DFT results

formula & case & functional & principal ¹⁴N hyperfine value (smallest in size) [MHz] & principal ¹⁴N hyperfine value (middle in size) [MHz] & principal ¹⁴N hyperfine value (largest in size) [MHz] & core-polarization part of the isotropic ¹⁴N hyperfine coupling [MHz] \\
\hline
2H-AlN & $\mathrm{Au_{Al}}$, charge +1, spin 3/2, about C3v symmetry, nucleus: N with 3 Al at 1.89 to 1.91 Å and 1 Au at 2.11 Å, 2.11 Å from the atom with the most spin, mean of 3 alike & HSE06 & -0.13 & -0.87 & 18.1 & -7.79 \\
c-BN & $\mathrm{Be_{B}}$-$\mathrm{Be_{B}}$ pair, charge -1, spin 1/2, about C2v symmetry, nucleus: N with 4 B at 1.55 to 1.57 Å, 2.47 Å from the atom with the most spin, mean of 4 alike & HSE06 & 0.05 & 0.27 & 6.01 & -1.87 \\
wurtzite GaN & $\mathrm{B_{Ga}}$-$\mathrm{Ca_{Ga}}$ pair, charge 0, spin 1/2, about Cs symmetry, nucleus: N with 4 Ga at 1.94 to 1.95 Å, 2.99 Å from the atom with the most spin, mean of 2 alike & HSE06 & 1.80 & 1.81 & 9.66 & -2.53 \\
beta-Si$_3$N$_4$ & substitutional vanadium impurity at the silicon site, charge 0, spin 1/2, about Cs symmetry, nucleus: N with 3 Si at 1.73 to 1.74 Å, 4.22 Å from the atom with the most spin, mean of 2 alike & HSE06 & 0.59 & 0.61 & 0.97 & -0.02 \\